DFT results

## adsorbate-free Ir(111), C atom (bonded to 2 H and 2 C; one of 2 alike) of intact adsorbed Ru(EtCp)2, at a coverage of 0.98/nm²
RPBE ΔSCF on r2SCAN+rVV10 geometries results
remark: its lab check passed, but had no case like this; partly dissociated, with a bond stretched by over 18%; at best metastable, as a reacted form is lower; the hole is probably overscreened in this small cell; a charge-transfer final state, so the main line may lie higher
core-level C 1s binding energy (from the Fermi level, calibrated to one measured line): 285.81 eV

## SiO2 on diamond(111), mean line of the regular C atoms inside the diamond in a stack
HSE06 ΔSCF results
remark: one small model of the interface
core-level C 1s binding energy (from the valence band maximum of diamond, calibrated to one measured line): 284.44 eV

## OH/H-terminated Si(100)-(2×1) (one of each per dimer, all OH on the same side of the dimer row), C atom (in C2HF3O2; bonded to 2 O and C, and to Si of the surface) of reacted CF3COOH (inserted into a surface Si-Si bond), at a coverage of 0.85/nm²
r2SCAN ΔSCF on r2SCAN+rVV10 geometries results
remark: other products may be lower
core-level C 1s binding energy (from the vacuum level of the adsorbate-free surface, calibrated to one measured line): 292.29 eV

## (101)-oriented α-cristobalite SiO2 with a single-silanol surface concentration of 4.9 × 10¹⁴ cm⁻², C atom (bonded to 2 H, C and Al; one of 3 alike) of intact adsorbed AlEt3, at a coverage of 0.61/nm²
HSE06 ΔSCF on r2SCAN+rVV10 geometries results
remark: its lab check passed, but had no case like this
core-level C 1s binding energy (from the vacuum level of the adsorbate-free surface, calibrated to one measured line): 288.50 eV